Computed values

A 2D form of BiSbTe<sub>3</sub> in R3m, no. 160 (1 ML) was studied in r2SCAN+D4 (remark: doubtful), where its electron affinity (EA) equals 4.2 eV.
Within DFT (LDA), a CuPt-ordered AlAs<sub>2</sub>Ga(11-20) slab (10.1 Å thick film) is found to have an electron affinity (EA) of 4.5 eV.
an orthorhombic cadmium stannate(010) slab (14.9 Å thick film) was studied in DFT (LDA), where its electron affinity (EA) equals 5.7 eV.
a Cd<sub>3</sub>Hg<sub>2</sub>Te<sub>5</sub>(100) slab in I-4m2, no. 119 (6.9 Å thick film) was studied in PBE+D4, where its electron affinity (EA) equals 3.7 eV.
A sheet of H2ZnO2 in P-3m1 (1 layer) was studied in r2SCAN+D3(BJ), where its electron affinity (EA) equals 1.1 eV.
Within HSEsol, a 2D form of MoS<sub>3</sub>SeW in Pm, no. 6 (3-layer) (remark: doubtful) is found to have an electron affinity (EA) of 4.9 eV.
a c-boron nitride(110) slab (11.5 Å thick film) was studied in DFT-PBEsol, where its electron affinity (EA) equals 4.3 eV. Experimentally, BN (cubic, F-43m) has an electron affinity of -0.3 eV.
Within DFT-PBE, an Al<sub>2</sub>AsGa<sub>3</sub>Sb<sub>4</sub>(100) slab in Imm2, no. 44 (4.3 Å thick film) is found to have an electron affinity (EA) of 4.1 eV.
Within PBE+D3, a BaSSe(010) slab in Cc, no. 9 (7.4 Å thick film) is found to have an electron affinity (EA) of 2.7 eV.
an ilmenite-type cadmium metastannate(11-20) slab (11.0 Å thick film) was studied in r2SCAN+D3(BJ), where its electron affinity (EA) equals 5.4 eV.
an α-cristobalite germanium dioxide(100) slab (9.9 Å thick film) was studied in DFT-PBE, where its electron affinity (EA) equals 5.0 eV.
a zinc-blende cadmium selenide(110) slab (13.2 Å thick film) was studied in HSE06@PBE, where its electron affinity (EA) equals 4.4 eV. In the lab, CdSe (hexagonal, P63mc) shows an electron affinity of 4.95 eV.